Formula, Symmetry, Functional, Remark, Magnetisation [T], Size of the spin polarisation at Fermi level [%], Lead of parallel spins over the best other order [meV per magnetic atom]
Mo2C8O2NCl4, Amm2, r2SCAN+rVV10, the magnetic order is undecided, 0.01, 1, 2
NiCrO2, P21/m, r²SCAN, the magnetic order is undecided, 0.54, 100, -27